Computed values

| Crystal | System | Functional | Remark | Result |
|---|---|---|---|---|
| bare Co(0001) | Xe atom (no bond to the surface) of reacted XeF2 (split into Xe (with no bond to the surface) and 2 × F (on Co)), coverage 1.19 per nm² | r2SCAN ΔSCF on r2SCAN+rVV10 geometries | not checked against measurements; other products may be lower | Xe 3d5/2 chemical shift from xenon bonded to 2 F in the free XeF2 molecule, vacuum-referenced by adding the adsorbate-free surface's work function -4.63 eV; initial-state Xe 3d5/2 binding energy shift (vs. Xe bound to 2 F in gaseous XeF2, work function of the adsorbate-free surface added) -2.57 eV; final-state (FS) term of the Xe 3d5/2 CLS (ref. Xe bound to 2 F in XeF2 gas, adsorbate-free surface WF added) -2.06 eV |
| bare, unpassivated (-111) surface of the monoclinic polymorph of HfO2 | F atom (bonded to 2 Hf of the surface) of reacted NF3 (split into NO (with O from the slab, with no bond to the surface) and 3 × F (on Hf)), θ = 0.76 nm⁻² | r2SCAN ΔSCF on r2SCAN+rVV10 geometries | not checked against measurements; other products may be lower | F 1s core-level shift with respect to N-bound F in gaseous NF3 -4.38 eV; initial-state term of ΔEB(F 1s) relative to F attached to N in NF3 gas -2.53 eV; F 1s BE shift due to final-state effects, referenced to F bound to N in NF3 vapor -1.85 eV |